DFT-PBEsol gives indium(I) iodide (InI) [Cmcm] (uniaxially strained by -0.8% along [010]) (remark: doubtful) a directionally averaged hole effective mass (harmonic mean) of 0.187 mₑ.
PET-OMat-S (machine-learned potential) predicts that Zr2PtCu [P4/mmm] has a lowest zone-center optical phonon frequency (negative if imaginary) of 76.22 cm^-1.
DFT-PBEsol gives In3GaAl3As7 [R3m] an a of 4.137 Å, a lattice constant c of 71.10 Å, a density ρ of 4.820 g cm⁻³ and an average nearest-neighbour interatomic distance of 2.507 Å.
DFT-PBEsol predicts that Y3Ge6N11 [P4bm] has an a of 10.23 Å, a lattice constant c of 5.097 Å, a density ρ of 5.331 g cm⁻³ and an average nearest-neighbour interatomic distance of 1.902 Å.
PW91 predicts that LaTaO4 [P-4m2] has an enthalpy of formation of -3.01 eV/atom.
DFT-PBE predicts that Ni2Au2CdGe [P-6m2] has a near-Fermi-level density of states (DOS, window half-width ≈ 0.2 eV) of 0.626 states/eV per atom.
DFT-PBE gives PbZrO3 [Amm2] an electron band mass of 0.36 mₑ.
DFT-PBE gives SrAl2SnO6 [R32] (remark: without LO-TO splitting) a top zone-centre optical mode of 763 cm^-1.
TPSS predicts that MnCoS2 [R-3m] (uniaxially strained by +2% along [0001]) has a calculated bandgap of 0.00 eV.
DFT-PBEsol gives CaHg2Sb2 [I4/mmm] (at 4 gigapascals) a calculated bandgap of 0.00 eV.
DFT (LDA) predicts that ZrHf3Si4 [Pmmm] (remark: doubtful: it includes the strain energy of another functional's geometry) has an enthalpy of formation of -0.58 eV/atom.
DFT-PBEsol gives Cr2Si [P-3m1] (remark: doubtful) a near-Fermi-level density of states (DOS, window half-width ≈ 0.2 eV) of 0.755 states/eV per atom, a near-E_F spin polarization of -41.86 % and a highest spin moment of any atom of 1.672 μB.
PBE+U predicts that Cr2V4O11 [C2/m] has a highest spin moment of any atom of 3.190 μB.
rev-vdW-DF2 gives ordered Sc0.75Ga0.25N [P21/m] (remark: doubtful: it includes the strain energy of another functional's geometry) an enthalpy of formation of -1.61 eV/atom.
PET-OMat-S+D3(BJ) (machine-learned potential) gives LiCaSb [P4/nmm] (+3% biaxial strain in the (001) plane) a lowest zone-center optical phonon frequency (negative if imaginary) of 84.24 cm^-1.
MACE-MPA-0 (machine-learned potential) gives PbSn4S5 [I4/mmm] (uniaxially strained by +2% along [110]) an E_strained − E_unstrained of 3.233 meV per atom and a tension-positive uniaxial stress of 1.979 GPa.